Simulation summary

1. AlN(10-10) slab whose top Al atoms each carry one NH$_2$ and whose top N atoms each carry one H, reaction N-AlEt2* + NH2 → N-AlEt(CH2CH2)* + NH3 (hydrogen abstraction by a radical; following N-H* + AlEt3 → N-AlEt2* + C2H6; the grafted Al is bonded to one N and one NH2 of the surface), in-plane supercell area of 0.93 nm²: r2SCAN+rVV10 saddle-point distance R(N···H) of the bond formed in the reaction 1.49 Å, TS bond length of the scissile C-H bond 1.21 Å, transition-state ν$_{imag}$ (lower bound) 535 1/cm